DFT results

SrSiV2O8 (space group P-3), (10-10) surface, 4.6 Å film | GGA-PBEsol | surface energy γ 0.80 J m-2
KLiCu2Cl4 (space group I222), (001) surface, 12.0 Å film | r²SCAN | surface energy γ 0.13 J m-2
Hf2MoZn2 (space group No. 65), (100) face, 3.6 Å thick film | PET-MAD-S 1.6 (machine-learned potential) | surface energy γ 1.99 J m-2
TaRuRhGa (space group I-4m2), (100) surface, 6.2 Å film | PET-OMAD-S (machine-learned potential) | surface energy γ 2.33 J m-2